DFT results

Formula & Case & Theory & Remark & Result \\
\hline
intermediate of the gas-phase reaction Zr(N(CH3)2)4 + cyclo[NHSiH2NHSiH2] → Zr(NHSiH2NHSiH2N(CH3)2)(N(CH3)2)3 & singlet, with both the old and the new bonds; second reactant: a molecular model of a silazane ring of two Si; surface modeled: silicon nitride & ωB97X-D3(BJ) & - & r_Zr–Si (extra reactant–reactant bond) 2.86 angstrom; Mayer bond order of the additional Zr–Si bond between the two reactants 0.19; r_Zr–H (extra reactant–reactant bond) 2.38 angstrom; Mayer bond order of the additional Zr–H bond between the two reactants 0.17; overall charge on the first reactant's atoms by Hirshfeld (stockholder) partitioning 0.08 e \\
Al–Gd co-doped polar o-phase HfO₂ (Pca2_1) with Al on 3.12% and Gd on 3.12% of cation sites, compensated by vacancies on 1.56% of O sites & stress-free, one quasi-random Hf30AlGdO63 cell, lowest unconstrained path found for polarization reversal in 32 formula units & HSE06 on r2SCAN+rVV10 geometries & not checked against measurements & polarization switching barrier 38.4 meV per formula unit \\
a-Si₃N₄ surface bearing 4.3 NH₂ groups and 4.3 NH groups per nm² & bis(2,4-dimethylpentadienyl)ruthenium adsorbed on a full inhibitor layer of acetic acid (bound by AcOH + NH2* → C2H3O2* + NH3; 4.3 per nm²), less one molecule per cell,, 1.16 nm² cell, gas at 10 Pa & transition-state theory on HSE06-D3(BJ)//r2SCAN+rVV10 & not checked against measurements; one patch of a glass that a learned potential made; the slab has a lower form; with estimated vibrations & log₁₀ of the equilibrium fractional surface coverage of the undissociated molecule at 250 °C, reactions excluded -7.5 \\
N at the coincidence interface between Ir(111) and bilayer graphene & one solute atom per 0.83 nm², matched at 13:16 surface cells, rotated by 13.9°, graphene strained by -0.5% and -0.5% & RPBE+D4 & the same calculation in r2SCAN missed its lab check; an idealized interface, with no sites tried inside the graphene & Rice-Wang embrittlement energy per solute atom, signed negative for embrittlers and positive for cohesion enhancers, solute ending up on the Ir fracture surface -0.19 eV \\